Calculated properties

Within rev-vdW-DF2, an ordered monolayer of the phosphonic acid C18H39O3P (R-PO(OH)2 → RPO3H* + ½ H2, R = octadecyl) on Co(0001) (clean surface) (3.17 molecules per nm², 1 per cell) (remark: not checked against measurements; uncertain by about 0.2 μB) is found to have a spin moment of the ferromagnetic slab after coating minus that before of 0.1 μB per molecule.